formula  space group  theory  remark  electron effective mass [m_e]
BeHg4S5  I-4  r²SCAN  -  0.08
CdSiTeO6  P312  PBEsol  -  0.30
SnSi5  I-4m2  LDA  doubtful: the gap is so narrow that the bands may be inverted  0.28
trigonal Sn$_2$CaTe$_3$  P-3m1  r²SCAN+SOC  -  0.12
triclinic HgCu$_2$BrCl$_2$I  P1  PBEsol  -  0.19
tetragonal Ca$_2$Ba$_2$As$_2$O  I4/mmm  r²SCAN-L  -  0.24
orthorhombic Zn$_2$SrO$_3$  Immm  PBEsol+D3  -  0.27
tetragonal ZnLi$_2$GeTe$_4$  I-42m  TASK  -  0.30
monoclinic ordered Mg$_{0.25}$Zn$_{0.75}$Se$_{0.25}$S$_{0.25}$Te$_{0.5}$  Pm  HLE17  -  0.19
orthorhombic GaScTe$_3$  Cmc2$_1$  HSE06+D3(BJ)  -  0.32
rhombohedral AgLuSSe  R-3m  PBEsol  -  0.22
orthorhombic CdMg$_5$TeS$_2$Se$_3$  Pmm2  PBEsol+D3(BJ)  -  0.28
tetragonal ordered LiMg$_{0.5}$Cd$_{0.5}$Sb  P-4m2  r²SCAN  doubtful  0.19
rhombohedral B$_4$PBiSb$_2$  R3m  rSCAN  -  0.23
monoclinic Pb$_3$CaTe$_2$Br$_4$  Pm  rVV10  -  0.40
tetragonal AlInCaTe$_4$  P4/nbm  r²SCAN  -  0.22
orthorhombic Ga$_2$BAs$_2$Sb  Imm2  r²SCAN-L  -  0.18
cubic Pt$_3$PdHf$_4$Ge$_4$  P-43m  AM05  -  0.84
rhombohedral HgPbK$_2$Cl$_6$  R3  vdW-DF2  -  0.65
monoclinic ordered Rb$_2$PdAs$_{0.5}$P$_{1.5}$  Pm  r²SCAN  doubtful  0.96
HgZn4STe4  I-4  PBEsol  -  0.07
monoclinic PbK$_2$Br$_4$  C2/m  rev-vdW-DF2  doubtful: it relaxed to a cell whose proportions differ from the given one's by over 8%  0.57
orthorhombic ScLu$_3$Se$_3$O$_4$  Amm2  r²SCAN+D3(BJ)-ATM  doubtful: the k-mesh, or the interpolation on it, may be too coarse  0.09
monoclinic ordered In$_{0.5}$Al$_{0.5}$GaS$_3$  Cm  PBEsol  -  0.17